Computed values

tetragonal Ti<sub>5</sub>Se<sub>4</sub> in I4/m, No. 87, substitutional tungsten on the titanium site (WTi) (7-fold site), 1 out of 15
functional: r²SCAN+SOC
remark: doubtful: it includes the strain energy of another functional's geometry
energy of substitution: 2.10 eV

orthorhombic SnGe<sub>6</sub>Se<sub>2</sub>S<sub>3</sub>Te<sub>2</sub> in Imm2, No. 44
functional: r2SCAN
ΔH<sub>f</sub>: -0.12 eV atom⁻¹

orthorhombic Au<sub>2</sub>GeSb in Pmmn, No. 59, (100)-oriented surface, film 12.5 angstroms in thickness
functional: HSE06
mean density of states in a window of roughly ±0.2 eV centred on E<sub>F</sub>: 0.351 states/eV per atom

Mg2YAu in Cmcm, (001) surface, 12.0 Å film
functional: r²SCAN+SOC
mean density of states in a window of roughly ±0.2 eV centred on E<sub>F</sub>: 0.627 states/eV per atom

InAl4AsSb4 in R3m, neutral Al-on-As antisite, 70-atom cell
functional: r²SCAN+D3(BJ)
remark: doubtful: the moment doesn't fit the electron count, so bands are partly filled on this k-mesh
net μ<sub>spin</sub> per cell: 0.998 μ_B
largest atomic spin magnetic moment: 0.176 μ_B

monoclinic Pb<sub>2</sub>MgGeSe<sub>2</sub>S<sub>2</sub> in C2, No. 5
functional: PET-OMat-S (machine-learned potential)
remark: doubtful: the cell and its end members may not have kept one structure
energy of mixing ΔE<sub>mix</sub> (reference states: Pb<sub>2</sub>MgGeS<sub>4</sub> and Pb<sub>2</sub>MgGeSe<sub>4</sub>, both in space group Pmm2): 5.896 meV per atom

Cu3Au-type Ni<sub>3</sub>Sn, substitutional beryllium on the nickel site (BeNi), 1 out of 24
functional: r2SCAN
energy of substitution: 0.06 eV

orthorhombic Fe<sub>2</sub>Pt<sub>3</sub>Al in Cmmm, No. 65
functional: PBEsol
isotropic aggregate V<sub>P</sub>: 4.867 km s⁻¹
shear sound speed (polycrystalline): 2.530 km s⁻¹
Debye temperature from elastic wave velocities: 352.6 K

trigonal BaSrPd<sub>2</sub>Zn<sub>2</sub> in P-3m1, No. 164, substitutional indium on the zinc site (InZn), 1 out of 8
functional: optB88-vdW
mean density of states in a window of roughly ±0.4 eV centred on E<sub>F</sub>: 0.427 states/eV per atom

triclinic indium monoselenide in P-1, No. 2
functional: r²SCAN+D3(BJ)
atomic volume: 26.8 Å^3/atom

tetragonal Y<sub>2</sub>Sc<sub>4</sub>Ge<sub>3</sub>O<sub>2</sub> in I4/mmm, No. 139, neutral germanium monovacancy (VGe) (8-fold site), 33-atom cell, chemical potentials of the pure elements
functional: r²SCAN+rVV10
formation enthalpy: 4.16 eV

monoclinic HfTiMo<sub>2</sub>N<sub>4</sub> in C2/m, No. 12, neutral hafnium monovacancy (VHf), supercell of 32 atoms
functional: PBEsol
remark: doubtful: it relaxed to a cell whose proportions differ from the given one's by over 8%
mean density of states in a window of roughly ±0.4 eV centred on E<sub>F</sub>: 0.497 states/eV per atom